Simulation summary

1. Ga₂SiSe (I4̄2d, no. 122): r2SCAN with spin–orbit coupling number density of carriers of each sign without doping at 600 K 1.9e+14 cm⁻³, number density of carriers of each sign without doping at 900 K 3.2e+16 cm⁻³
2. TaW (P21/m): DFT-r2SCAN TCR at 300 K 0.36 % per K, resistivity ρ at T = 77 K 1.3 μΩ cm, 8 nm wire resistivity at 300 K along the best of three axes 15 μΩ cm, 300 K current-weighted mean free path of conduction electrons 9.5 nm, Drude scattering time τ at 300 K 11 fs, electronic heat conductivity λe at 300 K by the Wiedemann–Franz–Lorenz law 87 W/(m K)
3. Sc4Se5S (C2/m), holes: r2SCAN with spin–orbit coupling (remark: The undoped crystal's own electrons and holes change the coefficient by 10 μV/K or more up to 10²⁰ per cm³ at 300 K, up to 10²⁰ at 600 K and up to 10²¹ at 900 K, and the second set's often at heavier doping and lower temperature too. Those values, of which some even have their sign reversed, hang on the overlap, and on giving electrons and holes the same relaxation time. r2SCAN can close a real gap. HSE06 gives these bands a gap of 0.40 eV) Seebeck coefficient at 900 K and a carrier concentration of 1e+18 cm⁻³ -26 μV/K, Seebeck coefficient at 900 K and a carrier concentration of 1e+19 cm⁻³ -23 μV/K, Seebeck coefficient at 900 K and a carrier concentration of 1e+20 cm⁻³ 11 μV/K, Seebeck coefficient at 900 K and a carrier concentration of 1e+21 cm⁻³ 89 μV/K
4. Ru₇IrO₁₆ (Immm, no. 71): DFT-r2SCAN pressure coefficient of the highest-frequency mode 5.0 cm-1/GPa, Grüneisen parameter γi of the highest-wavenumber mode 1.81, minimum Grüneisen coefficient of vibrational modes with wavenumbers of at least 50 cm-1 -2.78, B0 261 GPa